First-principles data

| formula | case | theory | remark | result |
|---|---|---|---|---|
| α-cristobalite SiO₂(101) terminated by 4.9 non-geminal single silanol groups per nm² | reaction O-H* + Si2Cl6 → O-Si(SiCl3)Cl2* + HCl (first ligand exchange; SiCl3 = trichlorosilyl), 1.63 nm² cell | transition-state theory on r2SCAN+rVV10 | this method missed its lab check on barriers | log10 of the surface reaction rate constant in s⁻¹, starting from the adsorbed state, at 300 °C 5.8; log10 of the surface reaction rate constant in s⁻¹, starting from the adsorbed state, at 400 °C 6.7 |
| otherwise H-covered Si(001) with a (2×1) reconstruction | reaction Si2H6(g) → SiH3* + SiH3* (dissociative adsorption) at the two atoms of one dimer (bare Si and bare Si), 2.36 nm² cell | transition-state theory on HSE06-D3(BJ)//r2SCAN+rVV10 | r2SCAN+rVV10 missed its lab check on barriers | log10 of the surface reaction rate constant in s⁻¹, starting from the adsorbed state, at 800 °C 10.4; log10 of the surface reaction rate constant in s⁻¹, starting from the adsorbed state, at 1000 °C 10.8 |
| hydroxylated α-Al₂O₃(0001) surface (15.3 bridging OH nm⁻²) | reaction O-H* + BCl3 → O-BCl2* + HCl (first ligand exchange), 1.37 nm² cell | transition-state theory on HSE06-D3(BJ)//r2SCAN+rVV10 | r2SCAN+rVV10 missed its lab check on barriers; the products lie above the transition state | log10 of the surface reaction rate constant in s⁻¹, starting from the adsorbed state, at 100 °C 8.8; log10 of the surface reaction rate constant in s⁻¹, starting from the adsorbed state, at 200 °C 9.6; log10 of the surface reaction rate constant in s⁻¹, starting from the adsorbed state, at 300 °C 10.2; log10 of the surface reaction rate constant in s⁻¹, starting from the adsorbed state, at 400 °C 10.6 |
| Si₀.₅Ge₀.₅ (001) 2x1, clean, fully strained to Si, in-plane strain −2.0% | reaction PH3(g) → PH2* + H* (dissociative adsorption) at the two atoms of one dimer (bare Si and bare Si), 2.36 nm² cell | transition-state theory on RPBE//r2SCAN+rVV10 | r2SCAN+rVV10 missed its lab check on barriers; one random arrangement of the alloy | log10 of the surface reaction rate constant in s⁻¹, starting from the adsorbed state, at 800 °C 9.0; log10 of the surface reaction rate constant in s⁻¹, starting from the adsorbed state, at 1000 °C 9.5 |
| Ti(0001) with 0.8 I per nm² on its terrace | etch step *TiI2 + *I → TiI3(g) (the Ti is an adatom, and takes I from the terrace), 1.19 nm² cell | transition-state theory on RPBE//r2SCAN+rVV10 | not checked against measurements; a higher saddle may lie on the way; its electronic state is in doubt; r2SCAN+rVV10's magnetism here may be an artefact; the products lie above the transition state | log10 of the rate coefficient for barrier crossing in s⁻¹ at 25 °C 10.4; log10 of the rate coefficient for barrier crossing in s⁻¹ at 250 °C 11.3; log10 of the rate coefficient for barrier crossing in s⁻¹ at 600 °C 11.7 |